Calculated properties

DFT-r2SCAN run on WCr3 (Fm-3m, cubic) finished: incompressibility = 174 GPa
DFT-r2SCAN run on LaAl3AmO7 (P21, monoclinic) finished: hole mass along the b-axis = 16 m_e
r²SCAN+U run on Mn2(PO4)3 (R-3, rhombohedral) finished: Mn 3d orbital occupancy per atom = 4.7, manganese 3d band centre (filled states only, Fermi level at zero) = -4.22 eV, P 3p orbital occupancy per atom = 1.0, phosphorus 3p band centre (filled states only, Fermi level at zero) = -5.11 eV, O 2p orbital occupancy per atom = 4.9, oxygen 2p band centre (filled states only, Fermi level at zero) = -2.94 eV
DFT-r2SCAN run on MgAu2Sn (Cmcm, orthorhombic) finished: CIELAB lightness = 92, a* coordinate in CIELAB color space = 0.00, b* (CIELAB color) = 2, metric chroma C*ab = 2